First-principles data

Ta₂HfSe₆ (C2/m) / r²SCAN+rVV10 / product of resistivity and electron mean free path along the least favourable axis: 165 ×10⁻¹⁶ Ω m²
Zn₈Cu₃Y₃ (Immm) / r²SCAN / product of resistivity and electron mean free path along the least favourable axis: 21.0 ×10⁻¹⁶ Ω m²